First-principles data

With r2SCAN+rVV10, we obtain for SiPh(OMe)3 adsorbed on α-cristobalite SiO2(101) with 2.4 OSiMe3 and 2.4 OH per nm² (molecular adsorbate, areal density 0.61 nm⁻²) (remark: one of several forms of this termination) a shortest O-H···O hydrogen bond length, from surface H to acceptor O of 1.79 angstrom, a largest Si-O bond length change upon adsorption of 0.017 angstrom and a largest C-O bond length change upon adsorption of 0.014 angstrom.